alpha-aluminum oxide [R$\bar{3}$c], H$_{\mathrm{i}}$–Zn$_{\mathrm{Al}}$ complex, charge 0, C1 symmetry, local vibrational mode: the 3rd highest of 3, a bend or wag of H across its bond to O / HSE06 at r²SCAN's lattice / wave number within the harmonic approximation 1023 1/cm
β-Si$_3$N$_4$(0001) covered with NH$_2$ (6.0 nm⁻²) and NH (6.0 nm⁻²), band of the N-H stretch of weakly hydrogen-bonded NH bonded to two Si (one mode per cell) at the reacting site before the step N-H* + SiMe3Cl → N-SiMe2Cl* + CH4, A$_{cell}$ = 1.5 nm² / HSE06-D3(BJ) (remark: such values missed their lab check in r2SCAN+rVV10) / wave number (harmonic) 3441 1/cm
monoclinic HfO2 [P21/c], N on O's site next to Sr on Hf's site, charge -1, at a 3-fold site of O, C1 symmetry, local vibrational mode: the only one / RPBE at r²SCAN's lattice (remark: its lab check passed, but had no case like this; may lie within the host's longitudinal optical band) / wave number within the harmonic approximation 820 1/cm
2H-WSe2 [P63/mmc], O on Se's site, 2H polytype, at the measured lattice, charge 0, C3v symmetry, local vibrational mode: the highest of 3 / HSE06 / wave number within the harmonic approximation 533 1/cm
α-cristobalite SiO2(101) with 4.9 single silanols per nm², band of the bend of CH bonded to two C and Ru (mixed with the C-C stretch of CH bonded to two C and Ru; the 4th highest in wavenumber of 5 such; 2 modes per cell) at the reacting site after the step O-H* + Ru(EtCp)(dmpd) → O-Ru(EtCp)* + Hdmpd (dmpd = 2,4-dimethylpentadienyl), 1.6 nm² cell / rev-vdW-DF2 (remark: such values missed their lab check in r2SCAN+rVV10; the product may have lower forms) / ω$_{harm}$ (intensity-weighted mean) 999 1/cm
H-saturated Ge(100)-2×1 (two H per dimer, one on each Ge), band of the bend of GeH bonded to three Ge (2 modes per cell) at the reacting site before the step Ge-H* + SiMe3(NMe2) → Ge-SiMe3* + HNMe2, A$_{cell}$ = 1.3 nm² / rev-vdW-DF2 / ω$_{harm}$ (intensity-weighted mean) 516 1/cm
clean Si(001)-2×1, band of the umbrella of CH3 bonded to Si (one mode per cell) at the reacting site after the step SiH3CH3(g) → SiH2CH3* + H* (at neighbouring atoms of two dimers in one row (bare Ge and bare Ge)), 2.4 nm² cell / r²SCAN+rVV10 (remark: the product may have lower forms) / wave number (harmonic) 1257 1/cm / harmonic frequency with H replaced by D 987 1/cm
bixbyite indium(III) oxide [Ia$\bar{3}$], N$_{\mathrm{i}}$ defect, charge +2, C1 symmetry, local vibrational mode: the 2nd highest of 3, an asymmetric O-N-O stretch / HSE06 at r²SCAN's lattice (remark: its lab check passed, but had no case like this) / wave number within the harmonic approximation 1092 1/cm